Simulation summary

compound, space group, method, remark, net magnetization [μ_B/atom]
ZnTi3N2, P63/mmc, PBEsol, -, 0.00
hexagonal ZrAgCd, #194, r2SCAN, -, 0.00
Ni16Sn15PO48, R3, r²SCAN+U, the magnetic order is undecided, 0.00
orthorhombic SrMgH4, #36, r2SCAN, -, 0.00
ζ-Nb4C3, -, r2SCAN, -, 0.00
Pd4Al3Ge, R3, r2SCAN, -, 0.00
TlPbCuAs2S5, P-1, r2SCAN, -, 0.00
Li16CuFe8B7O32, C2, HSE06, the magnetic order is undecided, 0.12
AlVO3, R-3, r²SCAN+U+rVV10, the magnetic order is undecided, 0.00
Sm2ZnGa3, Fmmm, r2SCAN, 4f moments left out, 0.00
tetragonal HfTaGe, #139, r²SCAN+rVV10, -, 0.00
orthorhombic PrRhSi2, #63, r2SCAN, 4f moments left out, 0.00
orthorhombic V3Mo2O12, #60, r2SCAN, -, 0.18
rhombohedral Zr2Te3, #148, r2SCAN, -, 0.00
tetragonal Hf3GeO8, #121, HSE06, -, 0.00
orthorhombic YAgAl2, #63, r2SCAN, -, 0.00
triclinic Zn16PtSi15O48, #1, r2SCAN, -, 0.00
tetragonal HfZr4N4, #87, r2SCAN, -, 0.00
trigonal Ba2AlCr2F11, #145, r²SCAN+U, -, 0.00
monoclinic CuGa15Bi8P8, #5, r²SCAN+rVV10, -, 0.00
chalcopyrite silver selenogallate, -, r2SCAN, -, 0.00
hexagonal lanthanum dialuminide, #191, r2SCAN, -, 0.00
orthorhombic Ag3AsSe4, #31, r²SCAN+rVV10, -, 0.00
TiNbAlC, P-3m1, r2SCAN, -, 0.00
tetragonal ThMg2Pd5, #139, r2SCAN, -, 0.00
cubic Al32PN31, #215, r2SCAN, -, 0.00
monoclinic BIT, #9, r2SCAN, -, 0.00
Sr2InTaO6, I4/m, r2SCAN, -, 0.00
monoclinic Ni17O4(AsO6)2(AsO4)4, #10, r²SCAN+U, -, 0.00
Sr2AgGe2, C2/m, r2SCAN, -, 0.00
tetragonal LiAgGa2S4, #82, HSE06, -, 0.00
rhombohedral SmRh2Pt, #166, r2SCAN, 4f moments left out, 0.00